{"formula": "TmCo3B2", "sg": "P6/mmm", "case": "(0001) surface, ending in half a plane of Co over TmB2", "xc": "r2SCAN", "surface energy [J/m^2]": 2.75}
{"formula": "InSe2", "sg": "C2/m", "case": "(001) slab, outermost layer Se, subsurface In", "xc": "r2SCAN+rVV10", "surface energy [J/m^2]": 0.15}
{"formula": "IrCaO3", "sg": "P6322", "case": "(11-20) slab, outermost layer O, subsurface 2 O", "xc": "r2SCAN", "surface energy [J/m^2]": 1.06}
{"formula": "Na2MnN4H8", "sg": "P21/c", "case": "(10-1) slab, outermost layer H, subsurface H and Mn", "xc": "r2SCAN", "surface energy [J/m^2]": 0.26}